We ran r²SCAN+U on tetragonal ZnNiGeO4 (P4122) and found that its V/N is 10.2 Å3/atom.
When orthorhombic GeSi7O16 (Immm) is calculated with r2SCAN meta-GGA, the compression modulus is 302 GPa.
We ran r²SCAN+rVV10 on hexagonal Nb3MoSe8 (P63/mmc) (remark: the magnetic order is undecided) and found that its magnetic moment is 0.00 μB per atom.
We ran r²SCAN+rVV10 on orthorhombic WMo2O8 (Cmmm) and found that its formation energy from the elements is -2.16 eV/atom.
We ran r²SCAN+rVV10 on trigonal PtTe5 (P-3m1) and found that its formation energy from the elements is -0.15 eV/atom.
We ran r2SCAN meta-GGA on triclinic Fe19Si12O48 (P-1) and found that its ρ_calc is 4.19 g cm⁻³, its energy above the lowest-energy combination of other phases is 88 meV/atom and its atomization energy per atom is 5.72 eV/atom.
We ran r2SCAN meta-GGA on orthorhombic NdHf4N6 (Cmcm) and found that its compression modulus is 225 GPa.
When cubic Ni3Bi2S2(110) (I213) (spin-paired calculation) is calculated with r²SCAN+rVV10, the γ_surf is 0.83 J/m².
We ran r2SCAN meta-GGA on rhombohedral Co3Ga2Al2 (R-3m) and found that its ρ_calc is 6.81 g cm⁻³, its energy above the lowest-energy combination of other phases is 92 meV/atom, its atomization energy per atom is 4.17 eV/atom and its DOS at E_F is 0.46 per eV per atom.
When monoclinic LuWO4 (P2/c) is calculated with r²SCAN+U, the compression modulus is 177 GPa.
When trigonal Hg2TeS (P3m1) is calculated with r²SCAN+rVV10, the V/N is 30.1 Å3/atom.
When tetragonal Hg4MnTe4Se (I-4) is calculated with r²SCAN+rVV10, the compression modulus is 44 GPa.